compound  space group  theory  result  experiment
Bi₄(O₂)F₁₀  P1̄  r2SCAN+rVV10  calculated density 8.27 g/cm3; formation energy with respect to competing phases 112 meV/atom; cohesive energy (E_coh) 3.83 eV atom⁻¹  -
Ti₂Ta₃V₃O₁₆  P1  r²SCAN  calculated density 6.64 g/cm3; formation energy with respect to competing phases 8 meV/atom; cohesive energy (E_coh) 6.87 eV atom⁻¹  -
monoclinic AlNbO4  C2/m  r²SCAN  calculated density 4.33 g/cm3; formation energy with respect to competing phases -27 meV/atom; cohesive energy (E_coh) 6.66 eV atom⁻¹  -
MgCdSb2  P212121  r²SCAN  calculated density 5.44 g/cm3; formation energy with respect to competing phases 26 meV/atom; cohesive energy (E_coh) 2.21 eV atom⁻¹  -
RhSiSe  P2₁/c  r2SCAN+rVV10  calculated density 6.84 g/cm3; formation energy with respect to competing phases 12 meV/atom; cohesive energy (E_coh) 5.12 eV atom⁻¹  -
TaNbV₄  F4̄3m  r²SCAN  calculated density 8.81 g/cm3; formation energy with respect to competing phases 15 meV/atom; cohesive energy (E_coh) 5.57 eV atom⁻¹; density of states at the Fermi energy 1.76 per eV per atom  -
Ca₁₀Cr₄O₁₇(PO₄)₂  P1  r2SCAN+U  calculated density 3.25 g/cm3; formation energy with respect to competing phases 21 meV/atom  -
Cu₂GeO₃  P1̄  r²SCAN  calculated density 5.68 g/cm3; formation energy with respect to competing phases 96 meV/atom; cohesive energy (E_coh) 4.44 eV atom⁻¹  -
Mg₆B₂N  P3̄m1  r²SCAN  calculated density 2.14 g/cm3; formation energy with respect to competing phases 71 meV/atom; cohesive energy (E_coh) 3.31 eV atom⁻¹; density of states at the Fermi energy 0.25 per eV per atom  -
NaB₃C  Pnma  r²SCAN  calculated density 2.60 g/cm3; formation energy with respect to competing phases 107 meV/atom; cohesive energy (E_coh) 5.51 eV atom⁻¹  -
Pr₂₃Ru₇Tl₄  P6₃mc  r²SCAN  calculated density 7.95 g/cm3; formation energy with respect to competing phases 13 meV/atom; density of states at the Fermi energy 0.91 per eV per atom  -
YSc₂ON₂  P3m1  r²SCAN  calculated density 5.03 g/cm3; formation energy with respect to competing phases 59 meV/atom; cohesive energy (E_coh) 6.59 eV atom⁻¹; density of states at the Fermi energy 0.17 per eV per atom  -
BaPt2S3  P41212  r²SCAN  calculated density 7.20 g/cm3; formation energy with respect to competing phases 0 meV/atom; cohesive energy (E_coh) 4.88 eV atom⁻¹  -
vysotskite (palladium monosulfide)  -  r²SCAN  calculated density 6.61 g/cm3; formation energy with respect to competing phases -128 meV/atom; cohesive energy (E_coh) 3.99 eV atom⁻¹  density 6.6 g/cm³ (tetragonal, 298.15 K), cohesive energy 3.8 eV per atom
ReCu₅AgBe₃  P4mm  r²SCAN  calculated density 9.42 g/cm3; cohesive energy (E_coh) 4.11 eV atom⁻¹; density of states at the Fermi energy 0.386 per eV per atom  -
ZnAl2B6  P6/mmm  r2SCAN+rVV10  calculated density 3.95 g/cm3; formation energy with respect to competing phases 83 meV/atom; cohesive energy (E_coh) 5.18 eV atom⁻¹; density of states at the Fermi energy 0.10 per eV per atom  -
indium mononitride (InN)  P3m1  r²SCAN  calculated density 7.40 g/cm3; cohesive energy (E_coh) 3.52 eV atom⁻¹; density of states at the Fermi energy 0.005 per eV per atom  InN (P63mc): density 6.89 g/cm³ (298 K, Archimedean displacement); InN (wurtzite, P63mc): cohesive energy 3.99 eV per atom
Hg2GaC  P21/c  r²SCAN  calculated density 9.53 g/cm3; cohesive energy (E_coh) 2.80 eV atom⁻¹; density of states at the Fermi energy 0.27 per eV per atom  -
Be₂(NH₃)B₂N₂F₄  P3  r2SCAN+rVV10  calculated density 1.83 g/cm3; formation energy with respect to competing phases 24 meV/atom; cohesive energy (E_coh) 5.23 eV atom⁻¹  -
GeSiHI  P3m1  r2SCAN+rVV10  calculated density 3.94 g/cm3; formation energy with respect to competing phases 120 meV/atom; cohesive energy (E_coh) 3.19 eV atom⁻¹  -
Mn₂Ge₃O₈  C2/m  r2SCAN+U  calculated density 5.43 g/cm3; formation energy with respect to competing phases 4 meV/atom  -
Ca₂FeMo₃O₁₂  C2/c  r2SCAN+U  calculated density 4.62 g/cm3; formation energy with respect to competing phases 35 meV/atom  -
GaAl₂SI₅  P1̄  r²SCAN  calculated density 3.28 g/cm3; formation energy with respect to competing phases 20 meV/atom; cohesive energy (E_coh) 2.91 eV atom⁻¹  -
Cs2Sn2Te5  C2/c  r2SCAN+rVV10  calculated density 4.70 g/cm3; formation energy with respect to competing phases 37 meV/atom; cohesive energy (E_coh) 2.97 eV atom⁻¹  -
Ba₄SrFeSb₂O₁₂  R3̄m  r2SCAN+U  calculated density 6.31 g/cm3; density of states at the Fermi energy 0.347 per eV per atom  -
Co₃Si₇  Im3̄m  r²SCAN  calculated density 5.01 g/cm3; formation energy with respect to competing phases 125 meV/atom; cohesive energy (E_coh) 4.92 eV atom⁻¹  -
francium hydride (FrH)  P6₃/mmc  r²SCAN  calculated density 4.48 g/cm3; formation energy with respect to competing phases 40 meV/atom  -
BePt₄S₅  P4̄m2  r²SCAN  calculated density 8.85 g/cm3; formation energy with respect to competing phases 9 meV/atom; cohesive energy (E_coh) 4.80 eV atom⁻¹  -
chromium diantimonide (CrSb₂)  C2/c  r²SCAN  calculated density 6.42 g/cm3; formation energy with respect to competing phases 163 meV/atom; cohesive energy (E_coh) 2.79 eV atom⁻¹; density of states at the Fermi energy 0.34 per eV per atom  CrSb2 (loellingite, Pnnm): density 7.25 g/cm³ (80 K)
CuCdScO₃  R3m  r2SCAN+rVV10  calculated density 5.72 g/cm3; formation energy with respect to competing phases 107 meV/atom; cohesive energy (E_coh) 5.13 eV atom⁻¹  -
Ba₂SnSbO₆  P4/mmm  r2SCAN+rVV10  calculated density 6.95 g/cm3; formation energy with respect to competing phases 39 meV/atom; cohesive energy (E_coh) 5.18 eV atom⁻¹; density of states at the Fermi energy 0.05 per eV per atom  -
Ge₄SiO₄TeSe₅  C222₁  r²SCAN  calculated density 3.42 g/cm3; formation energy with respect to competing phases 63 meV/atom; cohesive energy (E_coh) 4.17 eV atom⁻¹  -